First-principles data

Q: What does one-shot HSE06 on r2SCAN+rVV10 orbitals and geometries give for a free-standing HfO<sub>2</sub> slab (parent phase: monoclinic P21/c, orientation: (001), cation layers: 6) (2×1 cell, bare, doped with 1 Al for Hf and 1 interstitial H per 53 Å² cell, dopants in the outermost cation layer) (remark: the same calculation in r2SCAN+rVV10 missed its lab check)?
A: The segregation energy E<sub>seg</sub> relative to the slab centre (negative = favourable) is -2.358 eV per Al.

Task: estimate the one-shot HSE06 on r2SCAN+rVV10 orbitals and geometries result for a free-standing ZrO<sub>2</sub> slab (parent phase: monoclinic P21/c, orientation: (-111), cation layers: 6) (bare, doped with 1 Al for Zr and 1 interstitial H per 44 Å² cell, dopants in the outermost cation layer) (remark: the same calculation in r2SCAN+rVV10 missed its lab check).
Answer: segregation energy E<sub>seg</sub> relative to the slab centre (negative = favourable) -1.282 eV per Al